| formula | system | functional | remark | theoretical band gap Eg [eV] |
|---|---|---|---|---|
| γ-nickel(II) orthosilicate | under uniaxial strain of -1% in the [111] direction | HSE06 | doubtful: two programs disagree under PBEsol | 4.59 |